orthorhombic Co1 Ir2 Sc3(010) surface (Cmmm), d_slab = 13.4 Å / GGA-PBEsol / DOS near EF (about ±0.2 eV) 0.658 states/eV per atom / largest local magnetic moment (spin contribution) 0.000 μB
TaPd3, (10-10) film, about 14 Å thick ({10-10} on the underlying hexagonal axes), with Au for the outermost Pd / HSE06 hybrid DFT / DOS near EF (about ±0.2 eV) 0.443 states/eV per atom
tetragonal Pt1 Rh1 W1(100) surface (I4mm), d_slab = 6.9 Å / DFT-LDA / DOS near EF (about ±0.2 eV) 0.952 states/eV per atom
LaPdBi2 (P4/nmm) / HSE06 hybrid DFT / DOS near EF (about ±0.2 eV) 0.509 states/eV per atom
Sc4InBiN2 (P-6m2), (11-20) surface, 6.6 Å film / GGA-PBEsol / DOS near EF (about ±0.2 eV) 0.784 states/eV per atom
monoclinic Cu2 Mn1 Rb2 Te4(001) surface (C2/m), d_slab = 9.6 Å / GGA-PBEsol / DOS near EF (about ±0.2 eV) 0.357 states/eV per atom / spin polarization around the Fermi energy 60.85 % / largest local magnetic moment (spin contribution) 3.615 μB
monoclinic Co2 Mn3(001) surface (C2/c), d_slab = 5.8 Å / optPBE-vdW (remark: doubtful) / DOS near EF (about ±0.2 eV) 1.384 states/eV per atom / spin polarization around the Fermi energy -11.37 % / largest local magnetic moment (spin contribution) 3.186 μB
hexagonal Au1 La1 Si1 (P6̄m2) / WC / DOS near EF (about ±0.2 eV) 0.711 states/eV per atom / mean Fermi velocity ⟨vF⟩ 2.862 10⁵ m/s
trigonal Ir7 Rh2(112̄0) surface (P3̄1m), d_slab = 7.0 Å / vdW-DF2 (remark: doubtful) / DOS near EF (about ±0.2 eV) 1.388 states/eV per atom
monoclinic Cu1 Ga3 In1 (P2₁/m) / BEEF-vdW / DOS near EF (about ±0.2 eV) 0.325 states/eV per atom
W3Al8 (C2/m), (100) surface, 8.9 Å film / EV93 / DOS near EF (about ±0.2 eV) 0.561 states/eV per atom
tetragonal nickel monoboride (NiB) (I4₁/amd), (110) slab, d_slab = 6.2 Å / DFT-LDA / DOS near EF (about ±0.2 eV) 0.461 states/eV per atom
monoclinic Cr1 W5(100) surface (C2/m), d_slab = 9.3 Å / r2SCAN meta-GGA / DOS near EF (about ±0.2 eV) 0.652 states/eV per atom
hexagonal Pt1 Sr1 Zn1(112̄0) surface (P6̄m2), d_slab = 6.5 Å / r2SCAN meta-GGA / DOS near EF (about ±0.2 eV) 0.371 states/eV per atom
B1 Pd6 Zn2, (111) film, ca. 9 Å thick, in the ordered crystal's own setting, outermost Pd sites occupied by Pt / HSE06 hybrid DFT (remark: doubtful) / DOS near EF (about ±0.2 eV) 0.285 states/eV per atom
orthorhombic Co1 Si1 Zr1(001) surface (Pnma), d_slab = 14.1 Å / r2SCAN+SOC / DOS near EF (about ±0.2 eV) 0.776 states/eV per atom
Ba3Au, (11-20) film, about 14 Å thick / GGA-PBEsol / DOS near EF (about ±0.2 eV) 1.238 states/eV per atom
orthorhombic Al1 Cu1 Zn2(100) surface (Pmmn), d_slab = 6.4 Å / r2SCAN+rVV10 / DOS near EF (about ±0.2 eV) 0.274 states/eV per atom
CoAuSn4 (R-3m), (11-20) surface, 13.4 Å film / HSE06 hybrid DFT / DOS near EF (about ±0.2 eV) 0.332 states/eV per atom
tetragonal Ag4 Au5 Pt1 (P4/mmm) / N12 / DOS near EF (about ±0.2 eV) 0.299 states/eV per atom
tetragonal Al1 Au2 Ca1 Ga1 (I4̄m2) / r2SCAN+SOC / DOS near EF (about ±0.2 eV) 0.439 states/eV per atom
Mn2Fe3Pt2Ni3 (P4mm), (110) surface, 3.7 Å film / r2SCAN meta-GGA (remark: not the ground state) / DOS near EF (about ±0.2 eV) 0.586 states/eV per atom / largest local magnetic moment (spin contribution) 4.397 μB
rhombohedral Al1 Bi1 S2(112̄0) surface (R3̄m), d_slab = 5.2 Å / GGA-PBEsol / DOS near EF (about ±0.2 eV) 0.058 states/eV per atom
HfFeB4 (Cmmm), (110) surface, 11.1 Å film / WC / DOS near EF (about ±0.2 eV) 0.467 states/eV per atom